Simulation summary

Calculations on thermal atomic layer deposition of ruthenium from Ru(acac)2(CO)2 and N2H4 on the Ru(0001) surface (doses: 10 Pa for 2 s then 100 Pa for 10 s, with 5 s purges, acac: acetylacetonate) with a mean-field microkinetic model on rev-vdW-DF2 (worse than guessing on published processes) (remark: this model missed its lab check; the model has no sink for the precursor's carbon, so any that stays limits growth; rests on which adsorbates are assumed to crowd each other; the precursor may go on decomposing, so the real window may end far lower; the film may be impure) yield an onset temperature of the ALD window in a scan from 50 to 400 °C of 300 °C.
Calculations on Ir thermal ALD on Ir(111) with Ir(CH2CHCH2)3 as the precursor and N2O as the co-reactant (doses: 10 Pa for 2 s then 100 Pa for 10 s, with 5 s purges) with a mean-field microkinetic model on r2SCAN+rVV10//rev-vdW-DF2 (worse than guessing on published processes) (remark: this model missed its lab check; the precursor already loosens a ligand as it lands; the model has no sink for the precursor's carbon, so any that stays limits growth) yield an onset temperature of the ALD window in a scan from 50 to 400 °C of 300 °C.